First-principles data

crystal & space group & theory & remark & result \\
\hline
Pd$_4$EuLaP$_4$ & P4/mmm & r²SCAN & - & ρ × λ (worst axis) 18.6 ×10⁻¹⁶ Ω m² \\
NiLa$_2$Ba & R3m & r²SCAN & - & nearest-neighbour bond length d(La–Ni) 2.84 angstrom; smallest barium–barium separation d$_{min}$ 4.24 angstrom \\
V2NiRh & P4/mmm & r²SCAN & - & interband contribution to ε$_2$ at 3 eV 22; interband contribution to ε$_2$ at 5 eV 8.5 \\
PuBr3-type DyCl$_3$ & - & HSE06 & 4f levels left out & calculated E$_g$ 4.80 eV \\
Ca3Pt8In & R3m & r²SCAN & - & Pt 5d PDOS per atom integrated over occupied states 9.1; occupied Pt 5d band center relative to the Fermi level -3.36 eV; In 5s PDOS per atom integrated over occupied states 1.5; occupied In 5s band center relative to the Fermi level -5.07 eV; In 5p PDOS per atom integrated over occupied states 2.0; occupied In 5p band center relative to the Fermi level -4.12 eV \\
Ti$_3$Ra$_3$O$_8$ & P-1 & r2SCAN+U & - & mean atomic volume 14.9 Å^3/atom \\
PaPSe & I4/mmm & r²SCAN & - & Pa 6d partial density of states at the Fermi level per eV per Pa atom 0.27; Pa 5f partial density of states at the Fermi level per eV per Pa atom 1.59; P 3p partial density of states at the Fermi level per eV per P atom 0.12; Se 4p partial density of states at the Fermi level per eV per Se atom 0.034 \\
Mg(H$_2$PO$_2$)$_2$·6H$_2$O & P4$_2$/nmc & HSE06 & - & calculated E$_g$ 7.31 eV \\
C$_{10}$H$_6$N$_6$O$_3$ & P-1 & r2SCAN+rVV10 & - & C 2p PDOS per atom integrated over occupied states 2.6; centroid of the occupied C 2p PDOS (E$_{VBM}$ = 0) -4.96 eV; H 1s PDOS per atom integrated over occupied states 0.7; centroid of the occupied H 1s PDOS (E$_{VBM}$ = 0) -6.10 eV; O 2p PDOS per atom integrated over occupied states 4.4; centroid of the occupied O 2p PDOS (E$_{VBM}$ = 0) -3.40 eV \\
Sn$_3$ZnTi$_{12}$ & Pmmm & r²SCAN & - & density of states at the Fermi energy 0.80 per eV per atom \\
Ag2HgIrF8 & P2/m & r²SCAN & - & hole effective mass at 3° from [10−1] 4.5 m0; hole effective mass at 11° from [101] 6.6 m0; m$_h$* (∥ b) 24 m0 \\
ScRaNaSi$_2$O$_7$ & P2$_1$/m & r²SCAN & - & energy separation between the two highest valence bands 0.00 eV \\